Compound & Symmetry & Case & Functional & Remark & Result \\
\hline
tetragonal InAl$_5$ & P4/mmm & (110) slab, film 4.2 angstroms in thickness & LDA & doubtful & N(E) within ~0.2 eV of E$_F$ 0.544 states/eV per atom \\
tetragonal In$_3$GaP$_2$As$_2$ & P$\bar{4}$m2 & neutral P vacancy (VP) (next to 2 Ga and 2 In), 32-atom simulation cell, with respect to the elemental phases & LDA & doubtful: it includes the strain energy of another functional's geometry & E$_{form}$ 2.57 eV \\
MoMn2Al & Fm-3m & (110) surface, 4.1 Å film & r2SCAN & doubtful & magnetic moment 1.40 μB/atom \\
rhombohedral Mo$_6$Cr$_7$ & R$\bar{3}$m & substitutional Hf on the Mo site (HfMo) (8-fold site), 1-in-24 replacement & r2SCAN+SOC & - & N(E) within ~0.4 eV of E$_F$ 1.017 states/eV per atom \\